{"formula": "bare TiN(100) slab", "case": "reaction [C2H6N]* + Ru(chd)(CO)3 → [C2H6N]Ru(chd)(CO)2* + CO (Ru(chd)(CO)3 = tricarbonyl(1,3-cyclohexadiene)ruthenium) at a full inhibitor layer of bis(dimethylamino)dimethylsilane (bound by SiMe2(NMe2)2 → SiC4H12N* + C2H6N*; 1.1 per nm²), 1.78 nm² cell, gas at 10 Pa", "xc": "transition-state theory on rev-vdW-DF2//r2SCAN+rVV10", "remark": "not checked against measurements; a spectator ligand has slipped on or left its metal; from a constrained structure, not a true saddle; its electronic state is in doubt; the true top may be higher; with estimated vibrations", "log10(net TOF / s⁻¹) at 150 °C, without competing reactions": -22.6, "log10(net TOF / s⁻¹) at 250 °C, without competing reactions": -18.8, "log10(net TOF / s⁻¹) at 350 °C, without competing reactions": -16.2}
{"formula": "clean tungsten (110) surface", "case": "reaction [C5H13O2Si]* + Mo(CO)6 → [C5H13O2Si]Mo(CO)5* + CO at a full inhibitor layer of trimethoxy(propyl)silane (bound by Si(nPr)(OMe)3 → SiC5H13O2* + CH2O* + ½ H2; 2.0 per nm²), 1.48 nm² cell, gas at 10 Pa", "xc": "transition-state theory on r2SCAN+rVV10", "remark": "not checked against measurements; an unconfirmed saddle; the separated products may be too high; with estimated vibrations", "log10(net TOF / s⁻¹) at 150 °C, without competing reactions": -15.4, "log10(net TOF / s⁻¹) at 250 °C, without competing reactions": -13.0, "log10(net TOF / s⁻¹) at 350 °C, without competing reactions": -11.3}